First-principles data

Ba₃TaTi₂O₉ (space group P4/mmm) (-1% biaxial strain in the (001) plane) was studied in r2SCAN, where its average volume per atom equals 13.0 Å³/atom. Within PBE, FeAg (space group R3̄m) (+0.8% biaxial strain in the (10-10) plane) is found to have an average volume per atom of 15.3 Å³/atom.